First-principles data

When Cu2ZnAl (space group P4/mmm) is calculated with DFT (r2SCAN), the EFG V_zz (Cu) is -0.54 ×10²¹ V/m², the η of the EFG at Cu is 0.00, the absolute value of eQV_zz/h at the copper nucleus is 2.86 MHz, the position of the highest-frequency peak in the copper NQR spectrum is 1.43 MHz, the EFG V_zz (Zn) is 0.04 ×10²¹ V/m² and the η of the EFG at Zn is 0.00.
We ran DFT (r2SCAN) on ordered LaIr2Sb0.5As1.5 (space group P-4m2, #115) and found that its EFG V_zz (La) is 3.93 ×10²¹ V/m², its η of the EFG at La is 0.60, its absolute value of eQV_zz/h at the lanthanum nucleus is 19.6 MHz, its position of the highest-frequency peak in the lanthanum NQR spectrum is 4.04 MHz, its EFG V_zz (Sb) is -13.8 ×10²¹ V/m² and its η of the EFG at Sb is 0.00.
When RbNa2Fe3(P2O7)2Cl (space group C2/c, #15) is calculated with r2SCAN+U, the EFG V_zz (Rb) is 3.76 ×10²¹ V/m², the η of the EFG at Rb is 0.36, the absolute value of eQV_zz/h at the rubidium nucleus is 12.1 MHz, the position of the highest-frequency peak in the rubidium NQR spectrum is 6.20 MHz, the EFG V_zz (Na) is -0.83 ×10²¹ V/m² and the η of the EFG at Na is 0.36.
We ran DFT (r2SCAN) on Y3Mg3RhPtCu (space group P-6, #174) and found that its EFG V_zz (Y) is 4.14 ×10²¹ V/m², its η of the EFG at Y is 0.63, its EFG V_zz (Mg) is -0.40 ×10²¹ V/m², its η of the EFG at Mg is 0.22, its absolute value of eQV_zz/h at the magnesium nucleus is 1.92 MHz and its position of the highest-frequency peak in the magnesium NQR spectrum is 0.571 MHz.
We ran r2SCAN+U+rVV10 on Ni(NO3)2·6H2O (space group P-1, #2) and found that its EFG V_zz (Ni) is 1.63 ×10²¹ V/m², its η of the EFG at Ni is 0.26, its absolute value of eQV_zz/h at the nickel nucleus is 6.40 MHz and its position of the highest-frequency peak in the nickel NQR spectrum is 3.23 MHz.
When Ti2MnIr (space group P4/mmm, #123) is calculated with DFT (r2SCAN), the EFG V_zz (Ti) is 0.15 ×10²¹ V/m², the η of the EFG at Ti is 0.34, the absolute value of eQV_zz/h at the titanium nucleus is 0.896 MHz, the position of the highest-frequency peak in the titanium NQR spectrum is 0.190 MHz, the EFG V_zz (Mn) is -3.83 ×10²¹ V/m² and the η of the EFG at Mn is 0.00.
When CdPoAt (space group C2/m) is calculated with r2SCAN+rVV10, the EFG V_zz (Cd) is 7.30 ×10²¹ V/m², the η of the EFG at Cd is 0.44, the EFG V_zz (Po) is 127 ×10²¹ V/m², the η of the EFG at Po is 0.22, the EFG V_zz (At) is -83.5 ×10²¹ V/m² and the η of the EFG at At is 0.28.
We ran DFT (r2SCAN) on Cu2ZnSiSe2S2 (space group C2, #5) and found that its EFG V_zz (S) is 9.90 ×10²¹ V/m², its η of the EFG at S is 0.55, its absolute value of eQV_zz/h at the sulfur nucleus is 16.6 MHz and its position of the highest-frequency peak in the sulfur NQR spectrum is 8.71 MHz.